Calculated properties

| Crystal | System | Functional | Smallest-magnitude principal value of the ¹⁷O hyperfine tensor [MHz] | ¹⁷O HFC principal value A<sub>ii</sub> (second largest in magnitude) [MHz] | Largest-magnitude principal value of the ¹⁷O hyperfine tensor [MHz] | Core correction A<sub>1c</sub> to the ¹⁷O Fermi-contact hyperfine coupling [MHz] |
|---|---|---|---|---|---|---|
| A-La<sub>2</sub>O<sub>3</sub> | F incorporated on the O sublattice paired with Zr incorporated on the La sublattice, charge +1, spin 1/2, on the O site with 6 La at a mean 2.73 Å, about C1 symmetry, nucleus: O with 1 Zr at 2.14 Å and 3 La at 2.31 to 2.37 Å, 2.14 Å from the atom with the most spin | DFT-HSE06 | -0.42 | -0.56 | -19.1 | 4.68 |